{"compound": "amorphous In-Ga oxide (In:Ga = 1:2)", "system": "O atom (bonded to 1 In and 2 Ga at 1.80 to 2.14 Å), defect-free, quenched sample 7", "method": "LAK on r2SCAN geometries", "remark": "such values missed their lab check; a learned potential made the glass", "¹⁷O quadrupole coupling C_Q (eQV_zz/h) [MHz]": 4.03}
{"compound": "amorphous indium-gallium oxide (1:5 In:Ga)", "system": "O atom (bonded to 3 Ga; to 1 In and 3 Ga without the defect; 3.93 Å from the defect) at an O vacancy (charge +2; the missing O was bonded to 1 In and 2 Ga; nearest metals Ga at 2.5 Å, In at 2.7 Å, In at 3.4 Å, Ga at 3.6 Å and Ga at 3.7 Å)", "method": "LAK on r2SCAN geometries", "remark": "such values missed their lab check; a learned potential made the glass; includes a lasting rearrangement of the glass", "¹⁷O quadrupole coupling C_Q (eQV_zz/h) [MHz]": 5.11}
{"compound": "amorphous gallium-zinc oxide (2:1 Ga:Zn)", "system": "O atom (bonded to 2 Ga and 1 Zn; 3.42 Å from the defect) at interstitial H (charge -1; as a hydroxyl; nearest metals Ga at 2.4 Å, Ga at 2.4 Å, Ga at 2.7 Å, Zn at 2.8 Å and Ga at 3.1 Å)", "method": "DFT (r2SCAN)", "remark": "such values missed their lab check; a learned potential made the glass; metals trap two of the electrons; includes a lasting rearrangement of the glass", "¹⁷O quadrupole coupling C_Q (eQV_zz/h) [MHz]": 4.25, "η (EFG)": 0.23}